First-principles data

Within r2SCAN, Al at the Σ7 (111) twist grain boundary in fcc Cu (solute coverage 0.86 atoms/nm²) (remark: this method missed its lab check) is found to have an E_seg at the most stable site (reference: most stable site in bulk Cu, negative = bound) of -0.08 eV.